{"formula": "t-Hf0.5Zr0.5O2:Nd (P42/nmc) with 18.8% Nd on the cation sublattice and 4.69% charge-compensating V_O on the O sublattice", "case": "fully relaxed Hf13Zr13Nd6O61 supercell, one special quasi-random structure", "xc": "DFT-HSE06", "remark": "not checked against measurements; the tetragonal cell is distorted, and is tetragonal only on average; nearer to cubic than to tetragonal; 4f levels left out", "theoretical band gap (counting any defect levels) [eV]": 5.43}
{"formula": "wz-GaN with a cation-site Sc concentration of 41.7%", "case": "fully relaxed Ga28Sc20N48 supercell, one special quasi-random structure", "xc": "HSE06 on r2SCAN+rVV10 geometries", "remark": "this method missed its lab check", "theoretical band gap (counting any defect levels) [eV]": 3.82}
{"formula": "monoclinic Hf0.5Zr0.5O2, space group P21/c, with Ge substituted on 6.25% of the cation sublattice", "case": "lattice-matched to the polar phase's (001) plane under +1% biaxial strain, own minimum-energy orientation, cation disorder from a single Hf15Zr15Ge2O64 SQS", "xc": "HSE06 on r2SCAN+rVV10 geometries", "remark": "not checked against measurements", "theoretical band gap (counting any defect levels) [eV]": 5.35}
{"formula": "parallel-stacked bilayer H-MoTe2 (AbA BcB)", "case": "anion positions in capital letters, lowest atomic plane first", "xc": "HSE06 on r2SCAN+rVV10 geometries", "remark": "not checked against measurements", "theoretical band gap [eV]": 1.47}
{"formula": "m-ZrO2 (space group P21/c) with substitutional La at 6.25% and Al at 6.25% of cation sites plus charge-compensating vacancies at 3.12% of O sites", "case": "fully relaxed Zr28La2Al2O62 supercell, one special quasi-random structure", "xc": "HSE06 on r2SCAN+rVV10 geometries", "remark": "not checked against measurements", "theoretical band gap (counting any defect levels) [eV]": 5.17}
{"formula": "wurtzite AlN with Zn on 8.33% of the cation sites and Si on 8.33% of the cation sites", "case": "(0001) film at +2% biaxial strain, one quasi-random Al40Zn4Si4N48 cell", "xc": "HSE06 on r2SCAN+rVV10 geometries", "remark": "this method missed its lab check", "theoretical band gap (counting any defect levels) [eV]": 4.37}
{"formula": "B4 Al0.75Sc0.25N with 4.17% cation deficiency and 4.17% nitrogen deficiency in the form of charge-compensating vacancies", "case": "stress-free, single Al34Sc12N46 special quasirandom structure, collective polarization reversal through the hexagonal-BN-like intermediate", "xc": "HSE06 on r2SCAN+rVV10 geometries", "theoretical band gap (at the transition state) [eV]": 2.24}
{"formula": "antipolar orthorhombic (Pbca) Hf0.5Zr0.5O2 doped with 6.25 cat.% La, charge-compensated by oxygen vacancies on 1.56% of the O sites", "case": "lattice-matched to the polar phase's (001) plane under -2% biaxial strain, own minimum-energy orientation, cation disorder from a single Hf15Zr15La2O63 SQS", "xc": "HSE06 on r2SCAN+rVV10 geometries", "remark": "not checked against measurements", "theoretical band gap (counting any defect levels) [eV]": 5.17}